Calculated properties

monoclinic (P21/c) Hf0.5Zr0.5O2 with Gd on 6.25% of the cation sites and compensating vacancies on 1.56% of the O sites, clamped to the polar phase's (111) plane at +3% biaxial strain, in its own lowest orientation, one quasi-random Hf15Zr15Gd2O63 cell; r2SCAN+rVV10; ECN(Gd): 6.7; average bond length of Gd: 2.297 Å; ECN(Hf): 6.6; average bond length of Hf: 2.125 Å; ECN(Zr): 6.6; average bond length of Zr: 2.140 Å